{"compound": "amorphous SiO2 (low density)", "system": "one Ar atom", "method": "transition-state theory on rev-vdW-DF2 on r2SCAN+rVV10 geometries", "remark": "not checked against measurements; the glass is a bond-switching model; uncertain by an order of magnitude or more; a real film may be far more permeable; in some cells the top is approximate, as no saddle converged", "log10 of the permeation coefficient in mol/(m·s·Pa) (low-pressure limit, 25 °C, median of 5 cells)": -15.8, "log10 of the permeation coefficient in mol/(m·s·Pa) (low-pressure limit, 200 °C, median of 5 cells)": -15.0, "log10 of the permeation coefficient in mol/(m·s·Pa) (low-pressure limit, 400 °C, median of 5 cells)": -14.6, "log10 of the permeation coefficient in mol/(m·s·Pa) (low-pressure limit, 900 °C, median of 5 cells)": -14.1}
{"compound": "phosphorus-doped oxide (PSG) with 1 P per 8 Si (Si32P4O74 cell)", "system": "one CH4 molecule, one amorphous cell, at its Si9P1O10 ring bottleneck, nearest atom 2.12 Å from the center in the gas-free matrix, minimum penetrant–matrix distance H–O 2.07 Å", "method": "transition-state theory on r2SCAN+rVV10", "remark": "not checked against measurements; the glass is a bond-switching model; uncertain by an order of magnitude or more; a real film may be far more permeable", "log₁₀ gas permeability in mol·m/(m²·s·Pa), that cell, dilute limit, 25 °C": -38.7, "log₁₀ gas permeability in mol·m/(m²·s·Pa), that cell, dilute limit, 200 °C": -30.1, "log₁₀ gas permeability in mol·m/(m²·s·Pa), that cell, dilute limit, 400 °C": -25.6, "log₁₀ gas permeability in mol·m/(m²·s·Pa), that cell, dilute limit, 900 °C": -21.0}
{"compound": "amorphous SiCN:H with a hydrogen content of 39 at.% (simulation cell Si36N22C28H54)", "system": "one CO2 molecule, diffusion bottleneck in a single cell, its center 1.9 Å from the closest atom of the guest-free glass, closest contact d(C–H) = 2.02 Å", "method": "transition-state theory on r2SCAN+rVV10", "remark": "not checked against measurements; the glass is a bond-switching model; for the intact gas, which may also react with the glass; uncertain by an order of magnitude or more; a real film may be far more permeable", "log₁₀ gas permeability in mol·m/(m²·s·Pa), that cell, dilute limit, 200 °C": -17.5, "log₁₀ gas permeability in mol·m/(m²·s·Pa), that cell, dilute limit, 400 °C": -16.8}
{"compound": "amorphous SiOC (9 at.% C, no H, modeled as Si42C10O64)", "system": "one N2 molecule", "method": "transition-state theory on PBE0-D3(BJ) on r2SCAN+rVV10 geometries", "remark": "not checked against measurements; the glass is a bond-switching model; for the intact gas, which may also react with the glass; uncertain by an order of magnitude or more; a real film may be far more permeable; in some cells the top is approximate, as no saddle converged", "log10 of the permeation coefficient in mol/(m·s·Pa) (low-pressure limit, 25 °C, median of 5 cells)": -26.4, "log10 of the permeation coefficient in mol/(m·s·Pa) (low-pressure limit, 200 °C, median of 5 cells)": -22.2, "log10 of the permeation coefficient in mol/(m·s·Pa) (low-pressure limit, 400 °C, median of 5 cells)": -20.0, "log10 of the permeation coefficient in mol/(m·s·Pa) (low-pressure limit, 900 °C, median of 5 cells)": -17.6}
{"compound": "amorphous HfO2", "system": "one Ne atom", "method": "transition-state theory on PBE0-D3(BJ) on r2SCAN+rVV10 geometries", "remark": "not checked against measurements; a learned potential made the glass; uncertain by an order of magnitude or more; a real film may be far more permeable; in some cells the gas only turns or shifts at the saddle, or a lower path may be missing", "log10 of the permeation coefficient in mol/(m·s·Pa) (low-pressure limit, 25 °C, median of 5 cells)": -65.9, "log10 of the permeation coefficient in mol/(m·s·Pa) (low-pressure limit, 200 °C, median of 5 cells)": -46.6, "log10 of the permeation coefficient in mol/(m·s·Pa) (low-pressure limit, 400 °C, median of 5 cells)": -36.9}
{"compound": "porous organosilicate glass (SiCOH) with two methyl groups to three Si (modelled as Si27C18O45H54)", "system": "one HCl molecule, at one cell's bottleneck, centred 3.18 Å from the nearest atom of the undisturbed glass, closest contact H to H 2.12 Å", "method": "transition-state theory on r2SCAN+rVV10", "remark": "not checked against measurements; the glass is a bond-switching model; may hold only below about 10^5 Pa; the top is approximate, as no saddle converged; uncertain by an order of magnitude or more; a real film may be far more permeable", "log₁₀ gas permeability in mol·m/(m²·s·Pa), that cell, dilute limit, 25 °C": -11.1}
{"compound": "Si22C22O33H66 model of organosilicate glass (SiCOH) with a methyl-to-silicon ratio of 1", "system": "one Xe atom", "method": "transition-state theory on rev-vdW-DF2 on r2SCAN+rVV10 geometries", "remark": "not checked against measurements; the glass is a bond-switching model; uncertain by an order of magnitude or more; a real film may be far more permeable; in some cells what the saddle joins is unconfirmed, or the barrier is only a lower bound for its path, or one of the path's saddles is unconfirmed, so the barrier may be too low, or a lower path may be missing, or the top is approximate, as no saddle converged", "log10 of the permeation coefficient in mol/(m·s·Pa) (low-pressure limit, 25 °C, median of 5 cells)": -23.0, "log10 of the permeation coefficient in mol/(m·s·Pa) (low-pressure limit, 200 °C, median of 5 cells)": -19.7, "log10 of the permeation coefficient in mol/(m·s·Pa) (low-pressure limit, 400 °C, median of 5 cells)": -18.0}
{"compound": "amorphous SiCN:H with a hydrogen content of 21 at.% (simulation cell Si46N32C26H28)", "system": "one Xe atom", "method": "transition-state theory on rev-vdW-DF2 on r2SCAN+rVV10 geometries", "remark": "not checked against measurements; the glass is a bond-switching model; uncertain by an order of magnitude or more; a real film may be far more permeable; in some cells counted from a lower form of the glass, or the gas only turns or shifts at the saddle", "log10 of the permeation coefficient in mol/(m·s·Pa) (low-pressure limit, 25 °C, median of 5 cells)": -91.5, "log10 of the permeation coefficient in mol/(m·s·Pa) (low-pressure limit, 200 °C, median of 5 cells)": -63.1, "log10 of the permeation coefficient in mol/(m·s·Pa) (low-pressure limit, 400 °C, median of 5 cells)": -48.6}
{"compound": "amorphous Si40O70 cell representing SiOₓ at x = 1.75", "system": "one H2 molecule, bottleneck of one cell, ring = 7 Si + 6 O, d(bottleneck center–nearest atom) = 2.45 Å in the unperturbed host, guest–host d_min = 2.58 Å for H···O", "method": "transition-state theory on r2SCAN+rVV10", "remark": "not checked against measurements; the glass is a bond-switching model; uncertain by an order of magnitude or more; a real film may be far more permeable", "log₁₀ gas permeability in mol·m/(m²·s·Pa), that cell, dilute limit, 25 °C": -15.4, "log₁₀ gas permeability in mol·m/(m²·s·Pa), that cell, dilute limit, 200 °C": -14.3, "log₁₀ gas permeability in mol·m/(m²·s·Pa), that cell, dilute limit, 400 °C": -13.7, "log₁₀ gas permeability in mol·m/(m²·s·Pa), that cell, dilute limit, 900 °C": -13.0}
{"compound": "amorphous SiOCN containing 11 atomic percent hydrogen (modeled as Si40O40N18C10H14)", "system": "one He atom, at the bottleneck of one simulation cell, in a ring of 8 Si, 1 C, 2 N and 5 O atoms, centered 2.13 Å from the nearest atom of the unperturbed glass, shortest contact He–H 2.19 Å", "method": "transition-state theory on r2SCAN+rVV10", "remark": "not checked against measurements; the glass is a bond-switching model; uncertain by an order of magnitude or more; a real film may be far more permeable", "log₁₀ gas permeability in mol·m/(m²·s·Pa), that cell, dilute limit, 25 °C": -14.0, "log₁₀ gas permeability in mol·m/(m²·s·Pa), that cell, dilute limit, 200 °C": -13.5, "log₁₀ gas permeability in mol·m/(m²·s·Pa), that cell, dilute limit, 400 °C": -13.3}
{"compound": "amorphous SiBCN containing 8 atomic percent hydrogen (modeled as Si28B24N54C8H10)", "system": "one H2O molecule", "method": "transition-state theory on rev-vdW-DF2 on r2SCAN+rVV10 geometries", "remark": "not checked against measurements; the glass is a bond-switching model; for the intact gas, which may also react with the glass; may be too low, as a cell with no path isn't counted; uncertain by an order of magnitude or more; a real film may be far more permeable; in some cells what the saddle joins is unconfirmed, or the barrier is only a lower bound for its path, or a lower path may be missing, or the gas only turns or shifts at the saddle", "log10 of the permeation coefficient in mol/(m·s·Pa) (low-pressure limit, 200 °C, median of 4 cells)": -20.7, "log10 of the permeation coefficient in mol/(m·s·Pa) (low-pressure limit, 400 °C, median of 4 cells)": -19.2}
{"compound": "methyl-terminated OSG (SiCOH) with Me/Si ≈ 0.33 (Si30C10O55H30 cell)", "system": "one Ne atom, in one cell's bottleneck window, ringed by 9 silicon and 9 oxygen atoms, centered 2.15 Å from the nearest atom of the unperturbed matrix, closest approach 2.27 Å between neon and hydrogen", "method": "transition-state theory on r2SCAN+rVV10", "remark": "not checked against measurements; the glass is a bond-switching model; uncertain by an order of magnitude or more; a real film may be far more permeable", "log₁₀ gas permeability in mol·m/(m²·s·Pa), that cell, dilute limit, 25 °C": -14.5, "log₁₀ gas permeability in mol·m/(m²·s·Pa), that cell, dilute limit, 200 °C": -14.2, "log₁₀ gas permeability in mol·m/(m²·s·Pa), that cell, dilute limit, 400 °C": -14.0}